DFT results

| Crystal | Space group | Case | Theory | Remark | Result |
|---|---|---|---|---|---|
| tetragonal SrCuNiAs2 | I-4m2, No. 119 | - | PET-OMat-S (machine-learned potential) | without LO-TO splitting | ω_max(Γ) 214 cm^-1 |
| rhombohedral CoAl | R-3m, No. 166 | neutral Al on the Co site (AlCo), Al-rich limit, 32-atom supercell | SevenNet-l3i5 (machine-learned potential) | - | E_form -0.44 eV |
| SnGeSi2O8 | Pm | neutral Si vacancy (site 2 of 2), 48-atom cell | DFT (r2SCAN) | - | calculated largest Eg near the Fermi energy 2.352 eV; calculated energy gap between occupied and unoccupied states 0.302 eV |
| rhombohedral PbGeCSi (11-20) | R3m, No. 160 | 5.7 Å slab | DFT-PBE | doubtful: it includes the strain energy of another functional's geometry | surface energy 0.90 J m⁻² |
| trigonal Sr3CaMg8 | P3m1, No. 156 | - | DFT (r2SCAN) | doubtful: it includes the strain energy of another functional's geometry | E_mix (ref. SrMg2 and CaMg2, both P63/mmc) 3.014 meV/atom |
| trigonal Ga2AlP2As | P3m1, No. 156 | - | DFT (r2SCAN) | - | heat of formation -0.56 eV atom⁻¹ |
| orthorhombic SiSn (0 0 1) | Pmma, No. 51 | H-passivated thin film, t = 6.0 Å | DFT-PBEsol | - | calculated energy band gap 1.02 eV |
| hexagonal CaZn5 | P6/mmm, No. 191 | substitutional Al impurity at the Zn site (AlZn) (6-fold site), 6.67% Al substitution | DFT-PBEsol | doubtful | electronic density of states near the Fermi level (within about 0.4 eV) 0.308 states/eV per atom |
| hexagonal RbKBa6 | P-6m2, No. 187 | - | PET-MAD-S 1.6 (machine-learned potential) | - | polycrystalline shear modulus in the Voigt-Reuss-Hill approximation 4.18 GPa; aggregate Young's modulus Y (VRH) 9.85 GPa; largest normal-mode wavenumber at the simulation cell's Brillouin-zone center 80.54 cm^-1; E_mix (ref. KBa3 and RbBa3, both P63/mmc) 0.765 meV/atom; polycrystalline Poisson's ratio ν (Hill average) 0.178; speed of sound (longitudinal, polycrystalline) 1.938 km s⁻¹ |
| In5GaSe6 | Cm | sheet, 2 layers | DFT (LDA) | doubtful | electron affinity 4.61 eV |
| cubic ReSTe (0 0 1) | F-43m, No. 216 | 15.3 Å slab | DFT-PBE | - | E_vac − EF 4.72 eV |
| tetragonal FeCoNi (1 1 0) | I4mm, No. 107 | 6.9 Å slab | DFT-PBEsol | - | net spin moment 1.69 Bohr magnetons per atom |